HSE06 run on Mg15PtHf8O32 (space group P1) finished: computed band gap = 3.89 eV
a search for surface states (r²SCAN) run on N7Si4SrY (space group P63mc), face: (1 1 0), atoms: as cut finished: computed combined extension of occupied and unoccupied surface states into the gap = 3.09 eV, computed energy by which filled surface states extend into the bandgap = 1.04 eV, computed energy depth to which empty surface states extend into the bandgap = 2.05 eV
r²SCAN run on TiV5C3 (space group C2/m) finished: ΔEf = -0.55 eV/atom
r²SCAN+rVV10 run on Ca3Se4Sn (space group P4/mmm) finished: computed band gap = 0.49 eV
r²SCAN run on Ni2SnU2 (space group P4/mbm) finished: maximum on-site magnetic moment = 2.00 Bohr magnetons, magnetic polarization J = 0.00 T, magnitude of the spin polarisation P at the Fermi energy = 0.00 %, lowest energy among non-FM spin configurations, referenced to FM = -27 meV per magnetic atom
r²SCAN run on Nb5O9Ra2 (space group P4/mmm) finished: computed band gap = 0.00 eV
r²SCAN run on Ga3S6Sc (space group R3) finished: atomic volume = 19.0 A^3/atom
PBEsol run on cherepanovite (rhodium monoarsenide) finished: magnetic moment = 0.00 Bohr magnetons per atom